Formula & Symmetry & Functional & Result & lab value \\
\hline
CaAu3Ge & #107 & r²SCAN & unscreened plasma energy of free electrons 5.70 eV; lowest plasmon 10.58 eV; plasmonic quality −ε1/ε2 at 633 nm 0.38; sunlight absorbed by an opaque piece 36 %; daylight through a 10 nm film 27 %; width of hyperbolic range 0.00 eV & - \\
Sr2ZnBi2 & #57 & r²SCAN+rVV10 & elastic constant (C44) 25.4 GPa; elastic constant (C55) 22.2 GPa; elastic constant (C66) 22.8 GPa & - \\
Zr3MnRh2 & #123 & r²SCAN & volume 18.0 Å³ per atom & - \\
Cu3ZnMn4O12 & #204 & r²SCAN+U & energy above hull 83 meV/atom; density 6.03 g/cm³ & - \\
silver thioarsenite (Ag3AsS3) & #161 & r²SCAN & r2SCAN gap without the coupling 1.34 eV & band gap = 2.0 eV (approximate) \\
CaCo(AsO4)(OH) & #19 & r²SCAN+U & Neel temperature 17 K; mean field temperature 22 K; Curie Weiss temperature -10 K; magnon bandwidth 5.3 meV; fastest magnon speed 1.9 km/s; slowest magnon speed 1.3 km/s & - \\
Ba2Zn2Sn & #65 & r²SCAN & plasma frequency 3.66 eV; rms Fermi velocity 5.67 ×10⁵ m/s; resistivity times mean free path 22.2 ×10⁻¹⁶ Ω m²; lowest plasma frequency 2.60 eV; highest plasma frequency 4.84 eV; resistivity times mean free path along best axis 13.1 ×10⁻¹⁶ Ω m² & - \\
NiTeS & #31 & r²SCAN shifted to the HSE06 gap & calculated onset above band gap 0.06 eV; onset of direct absorption at 10 per μm 0.92 eV; direct absorption at 589 nm 66 per μm; efficiency of an ideal solar cell 0.5 μm thick by direct absorption 23.8 % & - \\